Simulation summary

Crystal & Symmetry & System & Theory & Remark & Energy of substitution [eV] \\
\hline
wolframite-type magnesium tungsten oxide & - & cobalt on the magnesium site, 1 in 8 & r²SCAN+rVV10 & - & 4.03 \\
AsGa6P5 & #157 & tin on the phosphorus site (site 2 of 2), 1 in 15 & PBEsol & - & 2.05 \\
Al5FeHf & #123 & cobalt on the iron site, 1 in 4 & HSE06 & - & -1.35 \\
TiRuAl2 & F-43m & Zr substituting for Ti, 1 in 16 & LDA & doubtful: it includes the strain energy of another functional's geometry & 0.34 \\
Ag2Ga2S3Te & C2 & Ge substituting for Ga, 1 in 8 & HSE06 & doubtful: it includes the strain energy of another functional's geometry & 2.19 \\
α-B & R-3m & Sn substituting for B (6-fold site), 1 in 48 & PBEsol & - & 7.26 \\
Cr3Si-type trimolybdenum silicide & - & gold on the silicon site, 1 in 8 & BLYP & doubtful: it includes the strain energy of another functional's geometry & 1.37 \\
Bi4Si3O12 & I-43d & Au substituting for Bi, 1 in 8 & MACE-MPA-0+D3(BJ) (machine-learned potential) & - & 5.58 \\